With PBEsol, we obtain for monoclinic AlB2BiO6 [C2, #5] a G_Hill of 17.68 GPa, a polycrystalline Young's modulus (Hill) of 44.42 GPa, an ω_max(Γ) of the simulation cell of 1436 cm^-1, a Poisson's ratio ν_H in the Hill approximation of 0.256, a polycrystalline longitudinal elastic wave velocity v_l of 3.597 km s⁻¹ and a transverse sound velocity v_t of the polycrystalline aggregate of 2.060 km s⁻¹.